DFT results

compound & case & functional & remark & transition level above valence band of orthorhombic Hf0.5Zr0.5O2 (+2/+1) [eV] \\
\hline
interstitial O near the interface of orthorhombic Hf0.5Zr0.5O2(100) on amorphous SiO2 & 1.6 Å into the orthorhombic Hf0.5Zr0.5O2 from interface 2, bonded to 2 Hf + 1 O + 1 Zr at charge +2, bonded to 1 Hf + 2 Zr at charge -2 & HISS & one site in one model; its depth differs with its charge; the same calculation in HSE06 missed its lab check & 1.18 \\